- AlSiP (space group P3m1): r²SCAN atomic volume 20.5 A^3/atom
- YTaSbO (space group P4/nmm): r²SCAN atomic volume 19.7 A^3/atom
- ZrAu$_{3}$ (space group I4/mmm, No. 139): HISS atomic volume 18.2 A^3/atom
- InAsS (space group P2$_{1}$/m, No. 11), +0.8% axial strain in the [100] direction: r²SCAN atomic volume 22.3 A^3/atom